First-principles data

Formula & System & Functional & Remark & Result \\
\hline
gaseous GeCl2(NH2)2 & name: diaminodichlorogermane & G0W0@ωB97X-D3(BJ)//ωB97X-D3(BJ) & - & E$_{B}$ of occupied level 1 (numbered from the HOMO, degenerate levels grouped) 10.8 eV; E$_{B}$ of occupied level 2 (numbered from the HOMO, degenerate levels grouped) 11.6 eV; E$_{B}$ of occupied level 3 (numbered from the HOMO, degenerate levels grouped) 12.0 eV; E$_{B}$ of occupied level 4 (numbered from the HOMO, degenerate levels grouped) 12.2 eV; E$_{B}$ of occupied level 5 (numbered from the HOMO, degenerate levels grouped) 12.3 eV; E$_{B}$ of occupied level 6 (numbered from the HOMO, degenerate levels grouped) 13.7 eV \\
gaseous MoCp2(NH2)2 & name: diamidobis(cyclopentadienyl)molybdenum & G0W0@ωB97X-D3(BJ)//ωB97X-D3(BJ) & not checked against measurements & E$_{B}$ of occupied level 1 (numbered from the HOMO, degenerate levels grouped) 6.3 eV; E$_{B}$ of occupied level 2 (numbered from the HOMO, degenerate levels grouped) 7.3 eV; E$_{B}$ of occupied level 3 (numbered from the HOMO, degenerate levels grouped) 9.0 eV; E$_{B}$ of occupied level 4 (numbered from the HOMO, degenerate levels grouped) 9.7 eV; E$_{B}$ of occupied level 5 (numbered from the HOMO, degenerate levels grouped) 9.8 eV; E$_{B}$ of occupied level 6 (numbered from the HOMO, degenerate levels grouped) 10.1 eV \\
gaseous ReF2 & name: rhenium difluoride & G0W0@ωB97X-D3(BJ)//ωB97X-D3(BJ) & not checked against measurements & E$_{B}$ of occupied level 1 (numbered from the HOMO, degenerate levels grouped) 9.8 eV; E$_{B}$ of occupied level 2 (numbered from the HOMO, degenerate levels grouped) 10.9 eV; E$_{B}$ of occupied level 3 (numbered from the HOMO, degenerate levels grouped) 11.8 eV; E$_{B}$ of occupied level 4 (numbered from the HOMO, degenerate levels grouped) 13.8 eV; E$_{B}$ of occupied level 5 (numbered from the HOMO, degenerate levels grouped) 14.2 eV; E$_{B}$ of occupied level 6 (numbered from the HOMO, degenerate levels grouped) 14.3 eV \\
gaseous SiH3Me & name: methylsilane & G0W0@ωB97X-D3(BJ)//ωB97X-D3(BJ) & - & E$_{B}$ of occupied level 1 (numbered from the HOMO, degenerate levels grouped) 11.9 eV; E$_{B}$ of occupied level 2 (numbered from the HOMO, degenerate levels grouped) 12.4 eV; E$_{B}$ of occupied level 3 (numbered from the HOMO, degenerate levels grouped) 14.7 eV; E$_{B}$ of occupied level 4 (numbered from the HOMO, degenerate levels grouped) 17.7 eV \\
gaseous CoFCl2 & name: dichlorofluorocobalt & G0W0@ωB97X-D3(BJ)//ωB97X-D3(BJ) & not checked against measurements & E$_{B}$ of occupied level 1 (numbered from the HOMO, degenerate levels grouped) 12.0 eV; E$_{B}$ of occupied level 2 (numbered from the HOMO, degenerate levels grouped) 12.1 eV; E$_{B}$ of occupied level 3 (numbered from the HOMO, degenerate levels grouped) 12.3 eV; E$_{B}$ of occupied level 4 (numbered from the HOMO, degenerate levels grouped) 12.5 eV; E$_{B}$ of occupied level 5 (numbered from the HOMO, degenerate levels grouped) 12.6 eV; E$_{B}$ of occupied level 6 (numbered from the HOMO, degenerate levels grouped) 12.6 eV \\
gaseous TeMe(NCO) & name: (isocyanato)(methyl)tellurium & G0W0@ωB97X-D3(BJ)//ωB97X-D3(BJ) & - & E$_{B}$ of occupied level 1 (numbered from the HOMO, degenerate levels grouped) 8.2 eV \\
gaseous Al(SiH3) & name: (silyl)aluminium & G0W0@ωB97X-D3(BJ)//ωB97X-D3(BJ) & - & E$_{B}$ of occupied level 1 (numbered from the HOMO, degenerate levels grouped) 7.7 eV \\
gaseous SiF2ClI & name: chlorodifluoroiodosilane & G0W0@ωB97X-D3(BJ)//ωB97X-D3(BJ) & - & E$_{B}$ of occupied level 1 (numbered from the HOMO, degenerate levels grouped) 10.8 eV; E$_{B}$ of occupied level 2 (numbered from the HOMO, degenerate levels grouped) 12.7 eV; E$_{B}$ of occupied level 3 (numbered from the HOMO, degenerate levels grouped) 13.1 eV; E$_{B}$ of occupied level 4 (numbered from the HOMO, degenerate levels grouped) 13.5 eV; E$_{B}$ of occupied level 5 (numbered from the HOMO, degenerate levels grouped) 15.5 eV; E$_{B}$ of occupied level 6 (numbered from the HOMO, degenerate levels grouped) 16.1 eV \\